Computed values

In2IrBa(11-20) surface (#160) (slab thickness = 7.0 Å) was studied in HSEsol, where its density of states within about 0.2 eV of the Fermi level equals 0.325 states/eV per atom. SnIr2Sr2 (#15) was studied in MS0, where its density of states within about 0.2 eV of the Fermi level equals 0.257 states/eV per atom.